crystal & symmetry & system & theory & result \\
\hline
Al$_{5}$La$_{3}$O$_{12}$ garnet & - & - & DFT-HSE06 & calculated band-gap energy 5.24 eV \\
NiY$_{2}$BaO$_{5}$ & Immm & - & r2SCAN+U & Λ$_{50}$ (r2SCAN+U phonon BTE, 300 K) 7.5 nm; four-phonon contribution to the total scattering rate of heat-carrying phonons at 300 K (BTE, r2SCAN+U) 12.1 % \\
Al$_{3}$Ga$_{2}$ZnTa$_{2}$ & P$\bar{4}$m2 & - & DFT-r2SCAN & average volume per atom 15.4 Å3/atom \\
Bi(N3)3 & P-1 & (1-11) surface & DFT-r2SCAN & surface energy 0.20 J m-2 \\